{"formula": "a free-standing (111) film of 3 cation layers cut from polar orthorhombic (Pca21) HfO2", "case": "polar axis c, with 4 × (O replaced by 2 F) on each face per 45 Å² cell", "xc": "one-shot HSE06 on r2SCAN+rVV10 orbitals and geometries", "remark": "not checked against measurements; it may have no barrier to the lower form; only metastable", "change in ionisation energy from the bare film (from the bulk band edge, mean of both faces) [eV]": 2.27}
{"formula": "freestanding (210)-oriented brookite (Pbca) TiO2 film 4 cation layers thick", "case": "indexed in a 9.2 × 5.4 × 5.1 Å basis, double-sided HF adsorption, 4 per side per 73 Å² cell", "xc": "one-shot HSE06 on r2SCAN+rVV10 orbitals and geometries", "remark": "not checked against measurements; sensitive to the arrangement of H", "change in ionisation energy from the bare film (from the bulk band edge, mean of both faces) [eV]": 0.23}
{"formula": "freestanding (101)-oriented ZrO2 thin film 8 cation layers thick, cut from the ferroelectric orthorhombic Pca2_1 phase", "case": "bulk P along [001], H2O surface density of 1 per 37 Å² on each of the two faces", "xc": "r2SCAN+rVV10", "remark": "not checked against measurements; the bare film is only metastable; it may have no barrier to the lower form; sensitive to the arrangement of H; only metastable", "change in ionisation energy from the bare film (from the bulk band edge, mean of both faces) [eV]": 0.19}
{"formula": "a free-standing (100) film of 8 cation layers cut from tetragonal (P42/nmc) Hf0.5Zr0.5O2", "case": "indexed on a 3.6 × 3.6 × 5.2 Å cell, Hf and Zr in alternate planes, with 1 NH3 taken up on each face per 37 Å² cell", "xc": "r2SCAN+rVV10", "remark": "not checked against measurements; the bare film is only metastable; it may have no barrier to the lower form; sensitive to the arrangement of H; only metastable", "change in ionisation energy from the bare film (from the bulk band edge, mean of both faces) [eV]": -0.89}